cubic diamond (C), N_C-Ge_C, charge 0, spin 1/2, about Cs symmetry, nucleus: C with 4 C at 1.53 to 1.54 Å, 3.72 Å from the atom with the most spin, mean of 2 alike | PBEsol on HSE06 geometries | ¹³C isotropic hyperfine parameter a_iso: 15.3 MHz | anisotropic ¹³C HFC A_aniso (A∥ = A_iso + 2A_aniso): 1.19 MHz | net spin within the atom's Voronoi cell: 0.011 electrons
4H-SiC (P63mc), B on Si's site next to Cl on C's site, 4H polytype, charge +1, spin 1/2, on the hexagonal site of C and the quasi-cubic site of Si, about C1 symmetry, nucleus: C with 4 Si at 1.83 to 1.91 Å, 1.83 Å from the atom with the most spin | DFT-HSE06 | ¹³C isotropic hyperfine parameter a_iso: 29.6 MHz | anisotropic ¹³C HFC A_aniso (A∥ = A_iso + 2A_aniso): 1.60 MHz | net spin within the atom's Voronoi cell: 0.029 electrons | s-projected spin magnetization within the atom's PAW sphere: 0.004 electrons | p-orbital spin population in the atom's PAW sphere: 0.002 electrons